Simulation summary

r²SCAN run on CoMn2Te4 in Fd-3m finished: mean Bader charge on cobalt atoms = 0.45 e, mean Bader charge on manganese atoms = 0.94 e, mean Bader charge on tellurium atoms = -0.58 e
r²SCAN run on WTiTlO5F in Ima2 finished: mean Bader charge on thallium atoms = 0.86 e, mean Bader charge on titanium atoms = 2.39 e, mean Bader charge on tungsten atoms = 3.16 e, mean Bader charge on oxygen atoms = -1.13 e, mean Bader charge on fluorine atoms = -0.75 e
r2SCAN+rVV10 run on MgHg2Cl6 in P-1 finished: mean Bader charge on magnesium atoms = 1.74 e, mean Bader charge on mercury atoms = 0.94 e, mean Bader charge on chlorine atoms = -0.60 e
r2SCAN+rVV10 run on C12H10Cl2HgN4O2 in P2/c finished: mean Bader charge on mercury atoms = 0.89 e, mean Bader charge on carbon atoms = 0.43 e, mean Bader charge on oxygen atoms = -1.25 e, mean Bader charge on nitrogen atoms = -1.11 e, mean Bader charge on hydrogen atoms = 0.20 e, mean Bader charge on chlorine atoms = -0.53 e
r²SCAN run on K5SiO5H in C2/m finished: mean Bader charge on potassium atoms = 0.83 e, mean Bader charge on hydrogen atoms = 0.49 e, mean Bader charge on silicon atoms = 3.27 e, mean Bader charge on oxygen atoms = -1.58 e
r²SCAN run on IrCoV2Si2 in Pm finished: mean Bader charge on vanadium atoms = 1.24 e, mean Bader charge on cobalt atoms = -1.04 e, mean Bader charge on iridium atoms = -2.00 e, mean Bader charge on silicon atoms = 0.28 e
r²SCAN run on Pd2RhCr in P4/mmm finished: mean Bader charge on chromium atoms = 1.03 e, mean Bader charge on rhodium atoms = -0.32 e, mean Bader charge on palladium atoms = -0.35 e
r²SCAN run on Ga4Ag2Mg3 in C2/m finished: mean Bader charge on magnesium atoms = 1.58 e, mean Bader charge on silver atoms = -1.10 e, mean Bader charge on gallium atoms = -0.63 e
r2SCAN+rVV10 run on Pa2TlK3Te6 in C2/m finished: mean Bader charge on potassium atoms = 0.80 e, mean Bader charge on thallium atoms = 0.43 e, mean Bader charge on protactinium atoms = 1.91 e, mean Bader charge on tellurium atoms = -1.11 e
r²SCAN run on Cu2BaGe2 in P4/nmm finished: mean Bader charge on barium atoms = 1.23 e, mean Bader charge on copper atoms = -0.19 e, mean Bader charge on germanium atoms = -0.43 e
r2SCAN+rVV10 run on Ba6P3N in R-3 finished: mean Bader charge on barium atoms = 1.27 e, mean Bader charge on phosphorus atoms = -1.92 e, mean Bader charge on nitrogen atoms = -1.87 e
r2SCAN+rVV10 run on In2ScLiBr6 in P21/c finished: mean Bader charge on lithium atoms = 0.91 e, mean Bader charge on scandium atoms = 1.92 e, mean Bader charge on indium atoms = 0.77 e, mean Bader charge on bromine atoms = -0.73 e